Calculated properties

Formula	Case	Functional	Remark	Common logarithm of the net per-site reaction rate in s⁻¹ at 150 °C, competition from other reactions ignored	Common logarithm of the net per-site reaction rate in s⁻¹ at 250 °C, competition from other reactions ignored	Common logarithm of the net per-site reaction rate in s⁻¹ at 350 °C, competition from other reactions ignored	Common logarithm of the net per-site reaction rate in s⁻¹ at 450 °C, competition from other reactions ignored
TiN(111), with a full layer of O in the places of the next N, and H on one O in three, carrying the product of Ru(chd)(CO)3 → Ru(chd)(CO)2* + CO	reaction Ru(chd)(CO)2* + H2 → RuH(chd)(CO)2* + H* (with that H on an atom that held the fragment), 0.93 nm² periodic slab, gas held at 10 Pa	transition-state theory on rev-vdW-DF2//r²SCAN+rVV10	not checked against measurements; other bonds change too; the product can fall back, so it assumes a further step that takes 1 s; with estimated vibrations	-15.8	-14.8	-14.2	-13.7